compound; functional; remark; substitution energy (P taken from gaseous PH3 minus 3/2 H2, Al returned to solid Al) [eV]
P_Al defect 4.7 Å below the Al(111) surface; RPBE on rescaled rev-vdW-DF2 geometries; the same calculation in rev-vdW-DF2 missed its lab check on pure metals; 0.63